CaSrSeTe [R3m] / WC / elastic Debye temperature: 260.6 K
Zn4SeTe3 [I-42m] / DFT (PBEsol) / elastic Debye temperature: 234.8 K
Sc2RuNi [Fm-3m] / DFT (PBEsol) / elastic Debye temperature: 400.8 K
AuRhS2 [R-3m] / DFT (PBEsol) / elastic Debye temperature: 262.2 K
Pt2PdGa [P4/mmm] / DFT (PBEsol) / elastic Debye temperature: 269.2 K
ordered PbSnSe0.5S0.5Te [P2/m] / PET-OMat-S (machine-learned potential) / elastic Debye temperature: 188.1 K
TiNb2VN4 [Pmm2] / DFT (PBEsol) / elastic Debye temperature: 800.2 K
BaCaOTe [P63mc] / DFT (PBEsol) / elastic Debye temperature: 201.2 K
MgZn5Se4Te2 [P3m1] / DFT (PBEsol) / elastic Debye temperature: 238.1 K
ordered Ba0.25Sr0.5Ca0.25O [P4/mmm] / rigid-ion Morse (force field) / elastic Debye temperature: 361.9 K
TiCdGa2 [P4/mmm] / HSE06 hybrid DFT / elastic Debye temperature: 346.6 K
Sr2SiO4 [Fddd] / PBE0+SOC / elastic Debye temperature: 382.7 K